Simulation summary

Formula & Space group & System & Functional & Mean atomic volume [Å³/atom] \\
\hline
AlBP2 & P-4m2 & at 15 GPa & PBE+D3(BJ) & 14.0 \\
B2 IrAl & Pm-3m & -1.5% biaxial strain in the (001) plane & r2SCAN meta-GGA & 13.3 \\
GaAl2P3 & P3m1 & - & DFT (PBEsol) & 20.4 \\
W4Al2CN & P-3m1, no. 164 & - & DFT (PBEsol) & 12.8 \\